Cs4RhO4 (#87) was studied in SCAN+rVV10 (remark: not the ground state), where its electron effective mass equals 2.83 m_0.
Within DFT (LDA), Sr4Ca4SiGe3 (#107) (remark: doubtful: the gap is so narrow that the bands may be inverted) is found to have an electron effective mass of 0.31 m_0.
Within optB88-vdW, Y2CI2 (#164) is found to have an electron effective mass of 0.44 m_0.
Within DFT (LDA), an isolated sheet of cadmium bromide (CdBr2) (#166) (3 layers) is found to have an electron effective mass of 0.26 m_0.